Calculated properties

## MgNb4Rh5 [P4/mmm]
r2SCAN meta-GGA results
interband ε2 at 0.5 eV: 73
interband ε2 at 0.75 eV: 37
interband ε2 at 1 eV: 23
interband ε2 at 1.25 eV: 19
interband ε2 at 1.5 eV: 24
interband ε2 at 2 eV: 34

## MgMnCo2C [P4/mmm]
r2SCAN meta-GGA results
interband ε2 at 3 eV: 12
interband ε2 at 5 eV: 7.4

## BaMg3In9 [C2/m]
r2SCAN meta-GGA results
interband ε2 at 0.5 eV: 151
interband ε2 at 0.75 eV: 94
interband ε2 at 1 eV: 59
interband ε2 at 1.25 eV: 43
interband ε2 at 1.5 eV: 34
interband ε2 at 2 eV: 25

## Hf2Ag [I4/mmm]
r2SCAN meta-GGA results
interband ε2 at 3 eV: 20
interband ε2 at 5 eV: 6.1